Calculated properties

DD-PBE0 predicts that C₄F₁₂P₂ (space group P1̄) (at 0.5 GPa) has a theoretical smallest valence-to-conduction band gap at the same k-point of 7.551 eV.

MACE-MPA-0 (machine-learned potential) predicts that Nb3Co (space group Fm-3m) has a formation energy per atom of 0.01 eV per atom.

TPSS gives paramontroseite VO₂ ([001]–[100] shear strain: +1.8%) a near-Fermi-level density of states (DOS, window half-width ≈ 0.4 eV) of 0.463 states/eV per atom, a spin polarisation of the electronic states near the Fermi level of 97.27 % and a max. atomic spin moment m_s of 1.041 μB.

HSE06 predicts that zinc lanthanum sulfide (Zn₂LaS₃) (space group P3̄m1) has a V/N of 19.3 Å^3/atom.

optB88-vdW predicts that lead cadmium selenide (Pb₃CdSe₄) (space group R3̄m) (remark: doubtful: it includes the strain energy of another functional's geometry) has a formation energy per atom of -0.56 eV per atom.

HSE12s gives CaF2-type PtAl₂ (under uniaxial strain of -1.2% in the [001] direction) a theoretical bandgap of 0.00 eV. As measured, unstrained PtAl2 (Fm-3m) has a band gap of 0 eV (a metal, no gap).

r2SCAN+D3(BJ) predicts that 4H-SnS₂ ([11̄00]–[0001] shear strain: +2.25%) has a strain energy of 0.350 meV/atom and a shear stress of 0.214 GPa.

HSE06 gives intermetallic TiIrAl₅ (space group P4/mmm) a compression modulus of 129 GPa.

LDA gives Cd5Hg3S8 (space group P3m1) (remark: doubtful: it includes the strain energy of another functional's geometry) a formation energy per atom of -0.52 eV per atom.

r2SCAN+SOC gives ordered Mg₀.₅Zn₁.₅Pt (space group Cmmm) a near-Fermi-level density of states (DOS, window half-width ≈ 0.4 eV) of 0.303 states/eV per atom.

PBEsol predicts that ordered In₀.₂₅Al₀.₇₅Sb (space group P3m1) (+3% biaxial strain in (112̄0), no Poisson relaxation) has a lowest q = 0 optical phonon frequency ν_opt (minus sign if imaginary) of 33.58 cm⁻¹.

LDA predicts that Zn3GaAlS6 (space group R3m) has a formation energy per atom of -0.92 eV per atom.